First-principles data

crystal  space group  system  theory  remark  result
Mg$_{3}$PtGa$_{3}$Ge$_{2}$  P-62m  (10-10) slab, 11.7 Å film  MACE-MPA-0 (machine-learned potential)  -  surface energy 0.67 J/m2
Ca2MgNi2  P4/mbm  neutral Ni vacancy, 30-atom cell, from the pure elements  DFT (LDA)  doubtful: it includes the strain energy of another functional's geometry  formation energy 0.14 eV
Sr$_{2}$Bi$_{2}$O$_{5}$  P2$_{1}$/c  neutral Bi$_{\mathrm{Sr}}$, 36-atom cell, from the pure elements  DFT (PBEsol)  -  formation energy 5.22 eV
Ca2NCl  P63/mmc  neutral Cl vacancy, 32-atom cell, from the pure elements  r2SCAN+D4  -  formation energy 5.11 eV
In$_{7}$NP$_{6}$  Imm2  neutral V$_{\mathrm{In}}$ (site 4 of 4), 28-atom cell, from the pure elements  DFT (r2SCAN)  -  formation energy 4.24 eV
Sc$_{3}$C$_{2}$Sb  P6$_{3}$/mmc  Hf$_{\mathrm{Sc}}$ (3-fold site), 1 in 18  r2SCAN-L  doubtful: it includes the strain energy of another functional's geometry  substitution energy -1.27 eV
ScPdCu$_{3}$Ni  R3m  -  MS2  -  density of states within about 0.4 eV of the Fermi level 0.460 states/eV per atom
stannite Cu$_{2}$CdSnS$_{4}$  I-42m  Mo$_{\mathrm{Sn}}$, 1 in 5  DFT (LDA)  doubtful: it includes the strain energy of another functional's geometry  substitution energy 0.74 eV
NaCl-type PrO  -  La$_{\mathrm{Pr}}$, 1 in 16  SevenNet-0 (machine-learned potential)  -  substitution energy -0.24 eV
YRh$_{2}$NiSi$_{2}$  Imma  Pt$_{\mathrm{Ni}}$, 1 in 6  DFT (PBEsol)  -  density of states within about 0.4 eV of the Fermi level 0.398 states/eV per atom
Cs2Rb2HgBi2  R-3m  Sn substituting for Bi, 1 in 8  DD-r2SCANH  doubtful  computed widest gap near the Fermi level 1.073 eV; computed gap between filled and empty levels 1.073 eV
ScAu$_{5}$  C2/m  (0 1 0) slab, 4.1 Å film  DFT (PBEsol)  -  mean distance to the nearest neighbour 2.782 Å; distance between the film's outermost nuclei 2.262 Å; shortest distance between two atoms 2.771 Å
Ga3Al3P4Sb2  Cm  neutral Ga interstitial, 36-atom cell, from the pure elements  WC  doubtful: it includes the strain energy of another functional's geometry  formation energy 2.44 eV
V$_{2}$Se$_{3}$  Cm  (0 1 0) slab, 10.3 Å film  PBEsol+DMFT  -  largest lasting moment of a d shell in the paramagnet 1.365 μB; largest instantaneous moment of a d shell 2.222 μB; mass enhancement of the quasiparticles 2.203
open-framework Si (Si24)  Cmcm  Nb$_{\mathrm{Si}}$ (site 2 of 3), 1 in 36  PBEsol+DMFT  -  largest lasting moment of a d shell in the paramagnet 0.933 μB; largest instantaneous moment of a d shell 1.864 μB
TaRh$_{2}$Ni  I4/mmm  neutral V$_{\mathrm{Ta}}$, 32-atom cell, from the pure elements  SCAN+rVV10  doubtful: it includes the strain energy of another functional's geometry  formation energy 4.60 eV
MgCu$_{2}$SnTe$_{4}$  P-42m  I$_{\mathrm{Te}}$, 1 in 16  BLYP  doubtful: it includes the strain energy of another functional's geometry  substitution energy -0.06 eV
Sr2SiF8  C2/m  (001) surface, 8.7 Å film  DFT (PBEsol)  -  ionization potential 6.37 eV
LaPuBr$_{6}$  P-3  -  PBEsol+SOC  -  largest spin moment on one atom 4.656 μB; largest orbital moment on one atom, in size 3.485 μB
PdCu$_{3}$Ga$_{3}$  P6$_{3}$/m  -  LDA (VWN)  -  computed band gap 0.00 eV
Pt$_{3}$S$_{2}$Se$_{4}$  -  isolated sheet  AM05  -  electron affinity 4.41 eV
NiNbGe$_{2}$  P4/nmm  (1 0 1) slab, 10.1 Å film  hybrid DFT (HSE06)  -  computed band gap 0.00 eV
BaTiS$_{4}$  C2/c  -  SCAN+rVV10  doubtful  electron effective mass 2.47 m_e
wurtzite-derived BeSiN$_{2}$  -  Pb$_{\mathrm{Si}}$, 1 in 16  hybrid DFT (HSE06)  -  computed widest gap near the Fermi level 5.319 eV; computed gap between filled and empty levels 5.319 eV
Sn$_{2}$Ge$_{3}$C  Imm2  (1 0 0) slab, 9.7 Å film  hybrid DFT (HSE06)  -  computed band gap 0.39 eV
Zr$_{3}$N$_{2}$  R-3c  (0001) slab, 7.8 Å film  DFT (r2SCAN)  -  work function 4.45 eV
Li$_{7}$TaO$_{6}$  R3  Ge$_{\mathrm{Li}}$ (site 1 of 3), 1 in 14  TPSS  -  net spin moment of the cell 1 μB; largest spin moment on one atom 0.625 μB
Zn$_{3}$Al  P4/mmm  -  DFT (PBEsol)  -  volume 14.7 Å³/atom
V$_{4}$InAlC$_{2}$  P-6m2  -  r2SCAN+SOC  -  density of states within about 0.4 eV of the Fermi level 0.602 states/eV per atom
CaRhBi  Pnma  (1 0 0) slab, 3.6 Å film  DFT (r2SCAN)  -  surface energy 0.73 J/m2
SrCa3Rh2Ag2N2  Fmmm  -  DFT (PBEsol)  -  longitudinal speed of sound in a polycrystal 4.876 km/s; transverse speed of sound in a polycrystal 2.698 km/s; elastic Debye temperature 333.3 K
Ba$_{2}$MgAu  R3m  -  DFT (PBEsol)  without LO-TO splitting  highest zone-center phonon 238 cm-1